Compound, Space group, System, Functional, Remark, Result
TaN, "P-62m, No. 189", "Ge-for-Ta substitution (Ge_Ta), lowest-energy inequivalent site", r²SCAN, -, net Bader charge of germanium 0.58 e; μ(Ge) 0 μ_B; defect relaxation volume 0.7 Å^3; shortest germanium-nitrogen distance 2.14 Å
one Mn adatom on freestanding perfect 1H-WSe2 monolayer with the in-plane lattice expanded by 2% biaxially, -, at its adsorption site, r²SCAN+rVV10, this method missed its lab check, vertical distance from the sheet midplane 3.31 Å